Simulation summary

formula & symmetry & functional & result \\
\hline
tetragonal Fe$_{2}$MnTi & P4/mmm & DFT-r2SCAN & reflectivity at 450 nm 55 %; reflectivity at 550 nm 53 %; reflectivity at 633 nm 54 %; reflectivity at 650 nm 54 % \\
monoclinic IrP$_{3}$O$_{9}$ & Cc & DFT-HSE06 & theoretical smallest direct band-gap energy E$_{g}$,dir 4.35 eV; theoretical energy gap including spin-orbit interaction 4.19 eV; theoretical direct gap E$_{g}$,dir with spin-orbit coupling included 4.21 eV \\